Within DFT (r2SCAN), an interstitial tungsten atom (Wᵢ) in monoclinic HfO₂ (in the q = +2 charge state) is found to have a partial charge q from Bader analysis of one Hf atom 2.8 Å away from the defect center, the higher in signed value of 2 types there of 2.59 e, an average partial charge from Bader analysis of 2 hafnium atoms 2.9 Å away from the defect center of 2.58 e, a Q_O (Bader, single atom at r = 3.2 Å from the defect centre) of -1.36 e, a Q_Hf (Bader, single atom at r = 3.3 Å from the defect centre) of 2.65 e, a Q_Hf (Bader, single atom at r = 3.4 Å from the defect centre) of 2.66 e and a Q_O (Bader, single atom at r = 4.1 Å from the defect centre) of -1.29 e.